Calculated properties

compound, space group, system, method, remark, result
"film of zinc telluride (111)A [F4̄3m] on Ag₂BaS₂(0001) [P3̄m1], lattice match 2", -, -, r2SCAN+rVV10 with HSE06 band edges, -, barrier height for holes going from ZnTe to Ag₂BaS₂ 1.05 eV; barrier height for electrons going from Ag₂BaS₂ to ZnTe 1.10 eV
Pt₃Be gate on hafnium silicate, -, -, r2SCAN, a learned potential made the glass, metal work function after separation from the dielectric 5.01 eV; unrelaxed work of separation 1.25 J/m^2
Hf3P, Cmcm, (010) surface, r2SCAN, -, E_vac − E_F 4.02 eV
Fm-3m KBr(100) on Pnma SrGd2O4(001), -, -, r2SCAN+rVV10 with HSE06 band edges, 4f levels left out, barrier height for holes going from KBr to SrGd₂O₄ -0.805 eV; barrier height for electrons going from SrGd₂O₄ to KBr -0.377 eV
ditantalum nitride (101̄0) [P3̄1m]/gallium nitride (101̄0) [P6₃mc] junction, -, -, r2SCAN+rVV10, this method failed a lab check: work of separation, work per unit area to separate the interface into two free surfaces 2.97 J/m^2
film of silicon(100) [Fd3̄m] on boron suboxide (101̄1) [R3̄m], -, -, r2SCAN+rVV10 with HSE06 band edges, -, barrier height for holes going from Si to B₆O 0.574 eV; barrier height for electrons going from B₆O to Si -1.11 eV
P-3m1 TiSe2(0001) on P63mc AlN(0001)A, -, -, r2SCAN+rVV10, -, closest atomic contact across the interface 1.87 angstrom; interface dipole Δ 1.58 eV
Ba₃Pt gate on hafnium oxide, -, -, r2SCAN, a learned potential made the glass, metal work function after separation from the dielectric 2.27 eV
"InP₀.₅As₀.₅/In₀.₃₁₂₅Al₀.₆₈₇₅As₀.₈₇₅P₀.₁₂₅ heterojunction, pseudomorphic on InP(001)", -, -, HSE06 with spin–orbit coupling, -, barrier height for holes going from InP0.5As0.5 to In0.3125Al0.6875As0.875P0.125 0.177 eV; calculated band gap E_g of InP0.5As0.5 0.834 eV
Hf₃V₃BeGe₂, P6̄2m, -, PBEsol, -, V/N 15.6 Å^3/atom
film of rubidium fluoride (100) [Fm3̄m] on barium metaniobate (021) [C222₁], -, -, r2SCAN+rVV10 with HSE06 band edges, -, barrier height for holes going from RbF to BaNb₂O₆ -1.05 eV; barrier height for electrons going from BaNb₂O₆ to RbF 2.35 eV
PbTiO3/CaSnO3 on AgNbO3(001), -, -, a dielectric-dependent hybrid with spin–orbit coupling, this method failed a lab check: barrier for electrons, barrier height for electrons going from PbTiO₃ to CaSnO₃ 0.766 eV